Sr2AsBr (space group R-3m), with the lattice vectors of Sr2AsCl / DFT (PBEsol) / calculated smallest direct gap: 1.284 eV
ZnCd6MgS8 (space group P-42m) / WC / calculated smallest direct gap: 1.268 eV
ScRbTe2 (space group P63/mmc) / mTASK / calculated smallest direct gap: 2.414 eV
Sn2BaTe3 (space group P-3m1), uniaxial [0001] strain of +2.4%, laterally clamped / PBE0 / calculated smallest direct gap: 1.418 eV